Computed values

HSE06 (partly with r2SCAN force constants) + T-matrix and Boltzmann transport run on 3C-carborundum, Zr incorporated on the C sublattice, neutral, Zr relaxed off the site, like an interstitial beside a vacancy, 1e20 defects/cm³ (remark: the same calculation in r2SCAN missed its lab check; from a small supercell, whose images affect the defect strongly) finished: average phonon-defect scattering rate at 2 THz due to force-constant changes only = 0.65 ns⁻¹, average phonon-defect scattering rate at 3 THz due to force-constant changes only = 6.5 ns⁻¹, average phonon-defect scattering rate at 4 THz due to force-constant changes only = 210 ns⁻¹, average phonon-defect scattering rate at 6 THz due to force-constant changes only = 96 ns⁻¹, average phonon-defect scattering rate at 8 THz due to force-constant changes only = 200 ns⁻¹, average phonon-defect scattering rate at 12 THz due to force-constant changes only = 150 ns⁻¹